Calculated properties

[MACE-MPA-0 (machine-learned potential)] monoclinic Ag2In5Sn (010) [Cm], 4.8 Å film: surface energy per unit area = 0.42 J/m^2
[LDA] Zn3HgS4 [P63mc] (remark: doubtful: it includes the strain energy of another functional's geometry): ΔH_mix relative to ZnS (P63mc) and HgS (P63mc) = 11.75 meV/atom